Calculated properties

Compound  System  Theory  Remark  Result
low-density a-InGaZnO₄ (ρ = 4.75 g/cm³)  In atom (with a share of the trapped electrons; neighbours O at 2.17 and 2.26 Å; nearest metal Zn at 3.33 Å; 3.12 Å from the defect) at interstitial H (charge -1; as a hydroxyl; nearest metals Ga at 2.5 Å, Zn at 2.7 Å, In at 2.8 Å, In at 3.1 Å and In at 3.1 Å)  DFT-r2SCAN  not checked against measurements; a learned potential made the glass; metals trap two of the electrons, and in HSE06 such forms are almost never as stable as charge +1; includes a lasting rearrangement of the glass; without the cell's charged background, about 0.2 eV higher per unit of positive charge; with the core hole its sign may differ  initial-state In 1s binding-energy shift (relative to its element's mean in the defect-free film) -0.18 eV; initial-state In 1s binding-energy shift (relative to the same atom without the defect) 0.08 eV
amorphous ternary oxide containing indium and gallium in a mole ratio of 3 to 1  In atom (with a share of the trapped electrons; neighbours O at 2.05, 2.19, 2.28 and 2.57 Å; nearest metal Ga at 2.56 Å; 3.24 Å from the defect) at interstitial H (charge -1; as a hydroxyl; nearest metals In at 2.7 Å, In at 2.7 Å, In at 2.7 Å, Ga at 2.8 Å and In at 3.2 Å)  DFT-r2SCAN  not checked against measurements; a learned potential made the glass; metals trap two of the electrons, and in HSE06 such forms are almost never as stable as charge +1; includes a lasting rearrangement of the glass; without the cell's charged background, about 0.2 eV higher per unit of positive charge; with the core hole its sign may differ  initial-state In 1s binding-energy shift (relative to its element's mean in the defect-free film) 0.14 eV; initial-state In 1s binding-energy shift (relative to the same atom without the defect) 0.05 eV
amorphous In-Ga-Zn oxide (In:Ga:Zn = 4:2:3)  In atom (bonded to 5 O; 2.38 Å from the defect) at an O vacancy (charge +2; the missing O was bonded to 3 In; nearest metals In at 2.3 Å, In at 2.4 Å, In at 2.7 Å, Ga at 3.0 Å and Zn at 3.1 Å)  DFT-r2SCAN  not checked against measurements; a learned potential made the glass; includes a lasting rearrangement of the glass; without the cell's charged background, about 0.2 eV higher per unit of positive charge; with the core hole its sign may differ  initial-state In 1s binding-energy shift (relative to its element's mean in the defect-free film) 0.54 eV; initial-state In 1s binding-energy shift (relative to the same atom without the defect) 0.53 eV
amorphous InGaZnO_x (In/Ga/Zn molar ratio 2/1/1)  In atom (bonded to 6 O; 2.63 Å from the defect) at interstitial H (charge -1; as H on metal; nearest metals In at 1.8 Å, Ga at 2.4 Å, In at 2.6 Å, In at 3.2 Å and Zn at 3.4 Å)  DFT-r2SCAN  not checked against measurements; a learned potential made the glass; usually not the lowest form at this charge; includes a lasting rearrangement of the glass; without the cell's charged background, about 0.2 eV higher per unit of positive charge; with the core hole its sign may differ  initial-state In 1s binding-energy shift (relative to its element's mean in the defect-free film) 0.00 eV; initial-state In 1s binding-energy shift (relative to the same atom without the defect) 0.48 eV
amorphous In2O3  In atom (with a share of the trapped electrons; neighbours O at 2.12, 2.15, 2.28, 2.28 and 2.44 Å; nearest metal In at 3.09 Å; 2.09 Å from the defect) at an O vacancy (charge 0; the missing O was bonded to 3 In; nearest metals In at 1.7 Å, In at 2.1 Å, In at 2.3 Å, In at 3.3 Å and In at 4.0 Å)  DFT-r2SCAN  not checked against measurements; a learned potential made the glass; the structure isn't a minimum in HSE06; it may ionize in a larger cell; with the core hole its sign may differ  initial-state In 1s binding-energy shift (relative to its element's mean in the defect-free film) 0.46 eV; initial-state In 1s binding-energy shift (relative to the same atom without the defect) 0.44 eV
amorphous InGaZnO_x (In/Ga/Zn molar ratio 2/2/1)  In atom (bonded to 5 O; 2.42 Å from the defect) at interstitial H (charge +1; as a hydroxyl; nearest metals Zn at 2.4 Å, In at 2.4 Å, Zn at 2.6 Å, Ga at 2.7 Å and Zn at 2.9 Å)  DFT-r2SCAN  not checked against measurements; a learned potential made the glass; without the cell's charged background, about 0.2 eV higher per unit of positive charge; with the core hole its sign may differ  initial-state In 1s binding-energy shift (relative to its element's mean in the defect-free film) 0.58 eV; initial-state In 1s binding-energy shift (relative to the same atom without the defect) 0.18 eV
amorphous ternary oxide containing indium and gallium in a mole ratio of 1 to 2  In atom (bonded to 5 O; to 6 O without the defect; 3.56 Å from the defect) at an O vacancy holding two H (charge 0; as two H on metals; the missing O was bonded to 4 Ga; nearest metals Ga at 1.6 Å, Ga at 2.1 Å, Ga at 2.3 Å, Ga at 2.3 Å and Ga at 3.2 Å)  DFT-r2SCAN  not checked against measurements; a learned potential made the glass; with the core hole its sign may differ  initial-state In 1s binding-energy shift (relative to its element's mean in the defect-free film) 0.23 eV; initial-state In 1s binding-energy shift (relative to the same atom without the defect) -0.13 eV
amorphous InGaZnO_x (In/Ga/Zn molar ratio 5/1/6)  In atom (bonded to 5 O; 3.22 Å from the defect) at interstitial H (charge -1; as a hydroxyl; nearest metals Zn at 2.5 Å, In at 2.6 Å, In at 2.6 Å, Ga at 2.7 Å and Zn at 2.9 Å)  DFT-r2SCAN  not checked against measurements; a learned potential made the glass; it may ionize in a larger cell; metals trap two of the electrons, and in HSE06 such forms are almost never as stable as charge +1; without the cell's charged background, about 0.2 eV higher per unit of positive charge; with the core hole its sign may differ  initial-state In 1s binding-energy shift (relative to its element's mean in the defect-free film) 0.04 eV; initial-state In 1s binding-energy shift (relative to the same atom without the defect) -0.02 eV
amorphous In-Zn oxide (In:Zn = 1:1)  In atom (bonded to 6 O; 3.46 Å from the defect) at interstitial H (charge +1; as a hydroxyl; nearest metals Zn at 2.3 Å, Zn at 2.5 Å, In at 2.7 Å, Zn at 2.7 Å and In at 2.9 Å)  DFT-r2SCAN  not checked against measurements; a learned potential made the glass; includes a lasting rearrangement of the glass; without the cell's charged background, about 0.2 eV higher per unit of positive charge; with the core hole its sign may differ  initial-state In 1s binding-energy shift (relative to its element's mean in the defect-free film) 0.06 eV; initial-state In 1s binding-energy shift (relative to the same atom without the defect) 0.17 eV
amorphous In-Ga-Zn oxide (In:Ga:Zn = 10:1:1)  In atom (bonded to 5 O; 3.61 Å from the defect) at an O vacancy holding one H (charge +1; as H on metal; the missing O was bonded to 3 In; nearest metals In at 2.0 Å, In at 2.3 Å, In at 2.4 Å, In at 3.1 Å and In at 3.6 Å)  DFT-r2SCAN  not checked against measurements; a learned potential made the glass; without the cell's charged background, about 0.2 eV higher per unit of positive charge; with the core hole its sign may differ  initial-state In 1s binding-energy shift (relative to its element's mean in the defect-free film) -0.14 eV; initial-state In 1s binding-energy shift (relative to the same atom without the defect) -0.16 eV
amorphous InGaZnO_x (In/Ga/Zn molar ratio 3/1/1)  In atom (neighbours O at 2.18, 2.19, 2.21, 2.23 and 2.34 Å; H at 1.86 Å; nearest metal Zn at 3.02 Å; 1.86 Å from the defect) at interstitial H (charge -1; as H on metal; nearest metals In at 1.9 Å, In at 2.1 Å, In at 2.9 Å, In at 3.2 Å and In at 3.7 Å)  DFT-r2SCAN  not checked against measurements; a learned potential made the glass; usually not the lowest form at this charge; includes a lasting rearrangement of the glass; without the cell's charged background, about 0.2 eV higher per unit of positive charge; with the core hole its sign may differ  initial-state In 1s binding-energy shift (relative to its element's mean in the defect-free film) 0.22 eV; initial-state In 1s binding-energy shift (relative to the same atom without the defect) 0.13 eV
amorphous ternary oxide containing indium and gallium in a mole ratio of 1 to 5  In atom (bonded to 5 O; 3.99 Å from the defect) at an O vacancy (charge +2; the missing O was bonded to 4 Ga; nearest metals Ga at 2.2 Å, Ga at 2.2 Å, Ga at 2.5 Å, Ga at 2.7 Å and Ga at 3.5 Å)  DFT-r2SCAN  not checked against measurements; a learned potential made the glass; without the cell's charged background, about 0.2 eV higher per unit of positive charge; with the core hole its sign may differ  initial-state In 1s binding-energy shift (relative to its element's mean in the defect-free film) 0.61 eV; initial-state In 1s binding-energy shift (relative to the same atom without the defect) 0.26 eV
amorphous InGaZnO_x (In/Ga/Zn molar ratio 3/1/2)  In atom (neighbours O at 1.99, 2.15, 2.16, 2.17 and 2.24 Å; nearest metal Ga at 2.98 Å), non-defective cell, melt-quench realization 1  DFT-r2SCAN  not checked against measurements; a learned potential made the glass  initial-state In 1s binding-energy shift (relative to its element's mean in the defect-free film) 0.23 eV